Computed values

BaRh₂Sb (R3̄m, rhombohedral)
functional: hybrid DFT (HSE06)
bulk modulus: 74 GPa

Ca2ScO3 (Immm)
functional: DFT-PBEsol
bulk modulus: 138 GPa

ordered Ba₀.₇₅Ca₀.₂₅Te (Cmmm, orthorhombic)
functional: PET-OMAD-S (machine-learned potential)
bulk modulus: 32 GPa

Sc2As (P4/nmm)
functional: PET-MAD-S 1.6 (machine-learned potential)
bulk modulus: 77 GPa

La₂PdIrMg₄ (Amm2, orthorhombic)
functional: DFT-PBEsol
bulk modulus: 62 GPa

CaMgTl₂I₆ (Pm, monoclinic)
functional: rVV10
bulk modulus: 18 GPa

zinc-blende GaN, at 12 gigapascals
functional: DFT-PBEsol
bulk modulus: 239 GPa
experiment: GaN (P63mc) at ambient pressure: bulk modulus 200 GPa

Li5BiF8 (C2/m)
functional: SevenNet-0 (machine-learned potential)
bulk modulus: 40 GPa

PdSiS₄ (C2/m, monoclinic)
functional: rVV10
bulk modulus: 48 GPa

ordered Ba₀.₅Sr₀.₅Te (R3m, rhombohedral)
functional: DFT-PBEsol
bulk modulus: 33 GPa

Mg3Rh2Au (Cmmm)
functional: DFT-PBEsol
bulk modulus: 119 GPa

Hf6ZnAg5 (Cmm2)
functional: DFT-PBEsol
bulk modulus: 130 GPa

Cs₂NaIrCl₆ (P3̄m1, trigonal)
functional: DFT-PBEsol
bulk modulus: 9 GPa

BeHg₃S₂Se₂ (Fmm2, orthorhombic)
functional: optPBE-vdW
bulk modulus: 51 GPa

Si₆GeCSn₄ (C2, monoclinic)
functional: PET-OMat-S (machine-learned potential)
bulk modulus: 69 GPa

Ga5PAs4 (I-4)
functional: DFT (LDA)
bulk modulus: 77 GPa